{"compound": "AlRhO3", "space_group": "R3m, #160", "system": "temperature: 300, grain: 20", "method": "Boltzmann equation in r2SCAN", "mean κ_lat at T = 300 K obtained by solving the phonon Boltzmann equation with r2SCAN force constants [W m-1 K-1]": 91.84, "r2SCAN lattice thermal conductivity at 300 K for a grain size of 20 nm [W m-1 K-1]": 18.0}
{"compound": "Cs2NaBiBr6", "space_group": "P-3m1, #164", "method": "HSE06", "theoretical minimum direct band gap [eV]": 4.12}
{"compound": "HfTiCCl2", "space_group": "P3m1, #156", "method": "r2SCAN+rVV10", "lowest plasma energy Ep over electric-field directions [eV]": 0.19, "flat-surface solar absorptance [%]": 54, "LSPR quality factor −ε′/ε″ (λ = 633 nm)": 0.00, "reflectance R at λ = 633 nm [%]": 34, "reflectivity difference ΔR between polarisations at λ = 633 nm [points]": 5}
{"compound": "BaVO3F", "space_group": "Pnma, #62", "method": "r²SCAN", "volume [Å³ per atom]": 16.9}
{"compound": "Li2Ni3Si4", "space_group": "P-3m1, #164", "method": "r²SCAN", "ρ [g/cm³]": 4.24, "energy above the convex hull of competing phases [meV per atom]": 129, "energy of cohesion [eV per atom]": 4.28, "DOS(EF) [per eV per atom]": 0.32}
{"compound": "NiAl2", "space_group": "Fm-3m, #225", "method": "r²SCAN", "magnetic moment [μ_B/atom]": 0.00}
{"compound": "A-site-ordered double perovskite BaSmMn2O6", "space_group": "P4/mmm, #123", "method": "PBEsol, harmonic", "minimum PBEsol ω_opt at Γ (< 0 if imaginary) [cm-1]": -21, "ω_max(Γ) (PBEsol, no NAC) [cm-1]": 631, "lowest cell-doubling zone-boundary phonon frequency from PBEsol (imaginary frequencies given as negative) [cm-1]": -140, "PBEsol frequency of the most unstable phonon mode (negative, or 0 if no mode is unstable) [cm-1]": -140, "maximum lattice vibrational frequency at the PBEsol level [cm-1]": 663}
{"compound": "Mn3SeS2", "space_group": "P6_3/mmc, #194", "method": "r2SCAN+rVV10, averaged at 300 K", "direction-averaged hole mass [mₑ]": 0.54}